{"compound": "lone Bi adatom on F/Si(111) with every first-layer Si atom bearing one F", "method": "r2SCAN+rVV10", "remark": "the adatom is metastable, as it's lower once it enters or rearranges the surface; an idealized termination", "minimum adatom–F distance in the ground-state adsorption geometry [Å]": 3.56, "height above the topmost atom of the clean surface at the most stable adsorption site [Å]": 2.76, "Bader charge q in the most favorable site [e]": 0.09, "absolute Hirshfeld spin moment of the adatom at its most stable site [Bohr magnetons]": 2.84}